Simulation summary

| crystal | functional | interatomic distance R(W-O) of the newly created bond in the first product [angstrom] | BO_Mayer(W–O) of the new bond in product 1 | W Hirshfeld charge (first product) [e] | H-F distance (new bond, second product) [angstrom] | Mayer bond order between the newly bonded H and F atoms in the second product |
|---|---|---|---|---|---|---|
| gas-phase conversion of WO(OH)₂F₂ to WO(OH)₃F via protonolysis by H₂O with release of HF | ωB97X-D3(BJ) | 1.90 | 1.09 | 0.91 | 0.93 | 0.97 |